According to r2SCAN+U, BaGe2VO6 (C2/c) has a magnetization M of 0.00 Bohr magnetons per atom.
According to r2SCAN+U, InAlO3 (R3c) (no spin) has a D_calc of 6.20 g/cm3.
According to r2SCAN meta-GGA, SnNiCaN2 (R3m) has a computed smallest direct band-gap energy E_g,dir of 0.41 eV.
At the r2SCAN+rVV10 level, Fe2SBr2 (C2) shows a largest site-resolved magnetic moment of 3.22 μB, a magnetisation μ_0M of 0.00 T and an energy by which FM order is favored over the best competing order of -162 meV per magnetic atom.